compound; space group; case; functional; remark; formation energy E_f [eV]
Bi2Sb2S3; R-3m; neutral bismuth on the antimony site (Bi_Sb), relative to the pure elements, supercell of 28 atoms; rVV10; -; 0.04
TiAuAl2; P4/mmm; neutral missing aluminum atom (v_Al), relative to the pure elements, supercell of 32 atoms; optB88-vdW; doubtful: it includes the strain energy of another functional's geometry; 1.89
Cu3Al; P63/mmc; neutral aluminum on the copper site (Al_Cu), supercell of 24 atoms, under aluminum-rich conditions; DFT-r2SCAN; -; -0.39
Ca2Rh3As; R-3m; neutral As-on-Rh antisite, 24-atom cell, from the pure elements; SevenNet-0 (machine-learned potential); -; -0.20
Cd3S2Te; Cm; neutral missing tellurium atom (v_Te) (site 2 of 2), relative to the pure elements, supercell of 36 atoms; DFT-HSE06; -; 2.45
Ta2Pt9In; P4/mmm; neutral missing platinum atom (v_Pt) (site 2 of 4), relative to the pure elements, supercell of 24 atoms; PET-OMat-S (machine-learned potential); -; 2.05
Ga6P5Sb; P3m1; neutral gallium on the phosphorus site (Ga_P) (site 1 of 5), relative to the pure elements, supercell of 48 atoms; DFT (LDA); doubtful: it includes the strain energy of another functional's geometry; 1.30
Ba3Ge2Si2; Immm; neutral missing silicon atom (v_Si), relative to the pure elements, supercell of 35 atoms; DFT-r2SCAN; -; 0.49
Pb3TeO4I2; C2; neutral iodine on the lead site (I_Pb) (site 2 of 3), relative to the pure elements, supercell of 30 atoms; SevenNet-0 (machine-learned potential); -; 2.42
SrIn5; F-43m; neutral In interstitial, 24-atom cell, In-rich; DFT-PBEsol; doubtful; 0.21
Cs2PbPdCl6; Fm-3m; neutral interstitial oxygen atom (O_i), relative to the pure elements, supercell of 40 atoms; DFT-r2SCAN; -; 1.11
Hg2SiS4; I-4; neutral Si vacancy, 35-atom cell, from the pure elements; DFT-r2SCAN; doubtful: it includes the strain energy of another functional's geometry; 4.45
Sr5InGe2; Fmmm; neutral Sr vacancy (14-fold site), 32-atom cell, from the pure elements; DFT-PBEsol; -; 1.54
Sr2Pt3PdSi4; P-4m2; neutral palladium on the silicon site (Pd_Si) (site 1 of 3), relative to the pure elements, supercell of 30 atoms; DFT-r2SCAN; -; 0.74
BaGeP2; I-42d; neutral germanium on the phosphorus site (Ge_P), relative to the pure elements, supercell of 32 atoms; DFT (LDA); doubtful: it includes the strain energy of another functional's geometry; 1.10
HgZn5S4Te2; R3; neutral missing sulfur atom (v_S) (site 2 of 2), relative to the pure elements, supercell of 24 atoms; DFT-r2SCAN; -; 2.78
ordered La3SnTe1.5S0.5; P-1; neutral interstitial hydrogen atom (H_i), relative to the pure elements, supercell of 36 atoms; DFT-r2SCAN; -; -0.30
YTaO4; Pmn21; neutral Y-on-Ta antisite, 24-atom cell, from the pure elements; DFT-HSE06; doubtful; 2.39
IrNi2CuAl4; Pmm2; neutral missing iridium atom (v_Ir) (next to 8 Al, 3 Cu and 3 Ir), relative to the pure elements, supercell of 32 atoms; DFT-r2SCAN; -; 1.67
Nb7Mo; P4/mmm; neutral Nb vacancy (site 3 of 4), 32-atom cell, Nb-rich; mBEEF; doubtful: it includes the strain energy of another functional's geometry; 2.95
BaZnIn6; P4/mmm; neutral missing barium atom (v_Ba), relative to the pure elements, supercell of 32 atoms; DFT-HSE06; doubtful: it includes the strain energy of another functional's geometry; 2.81
MgZr2Mo; P4/mmm; neutral interstitial hydrogen atom (H_i), relative to the pure elements, supercell of 32 atoms; GAM; doubtful: it includes the strain energy of another functional's geometry; 0.01
Y2HfP3; P-3m1; neutral interstitial helium atom (He_i), relative to the pure elements, supercell of 24 atoms; r2SCAN+SOC; doubtful: it includes the strain energy of another functional's geometry; 2.25
RbTlBr3; R-3; neutral missing thallium atom (v_Tl) (site 1 of 2), relative to the pure elements, supercell of 40 atoms; rSCAN; doubtful: it includes the strain energy of another functional's geometry; 2.16
TiIr2Co3Al2; P-4m2; neutral missing cobalt atom (v_Co) (8-fold site), relative to the pure elements, supercell of 32 atoms; r2SCAN+rVV10; doubtful: it includes the strain energy of another functional's geometry; 1.80
tetragonal GeP; I4mm; neutral H interstitial, 32-atom cell, P-rich; DFT-PBEsol; -; 0.77
ordered Cd0.125Zn0.875S0.875Se0.125; P3m1; neutral interstitial oxygen atom (O_i), relative to the pure elements, supercell of 48 atoms; mBEEF; doubtful: it includes the strain energy of another functional's geometry; -0.23
Y2SnN; R-3m; neutral missing nitrogen atom (v_N), relative to the pure elements, supercell of 28 atoms; DFT-r2SCAN; -; 4.79
ZrTiSi2Se2; P4mm; neutral Si-on-Se antisite (4-fold site), 24-atom cell, from the pure elements; PET-OMat-S (machine-learned potential); -; 1.82
ordered In0.25Al0.75P; P-4m2; neutral phosphorus interstitial (P_i), relative to the pure elements, supercell of 64 atoms; DFT-HSE06; doubtful: it includes the strain energy of another functional's geometry; 3.62
Mg3Zn4O7; R3; neutral missing oxygen atom (v_O) (site 3 of 3), relative to the pure elements, supercell of 28 atoms; MACE-MPA-0 (machine-learned potential); -; 5.29
Rh3PtGa2; P2/m; neutral missing platinum atom (v_Pt), relative to the pure elements, supercell of 24 atoms; DFT-HSE06; doubtful: it includes the strain energy of another functional's geometry; 1.95